First-principles data

Calculations on the FeB-type TiSi (001) surface (7.4-Å-thick slab) with GGA-PBE (remark: doubtful: it includes the strain energy of another functional's geometry) yield a surface energy γ of 2.40 J/m2.

With rSCAN, we obtain for GeSb2Se4 in R3m (remark: doubtful: it includes the strain energy of another functional's geometry) a heat of formation of -0.21 eV/atom.

Calculations on Ag on the Ir site (AgIr) in TaIrCo2 in P4/mmm (sublattice concentration 1/8) with GGA-PBEsol (remark: doubtful: it includes the strain energy of another functional's geometry) yield a substitutional energy of 1.87 eV.

Calculations on a neutral vacant Sc site (VSc) (site 2 of 2) in Sc4InGaN6 in C2/m (24-atom host supercell, chemical potentials taken from the elemental phases) with GGA-PBE yield a defect formation enthalpy ΔH_f of 8.96 eV.